gaseous Fe(guan)3, guan: N,N'-diisopropyl-2-dimethylamidoguanidinato; PBE0-D3(BJ) (remark: a ground state's spin is unsure); d(Fe-N), centre to ligand: 2.121 Å; partial charge on the central Fe from IAO population analysis: 1.71 e; q$_{Bader}$(Fe), central atom: 1.79 e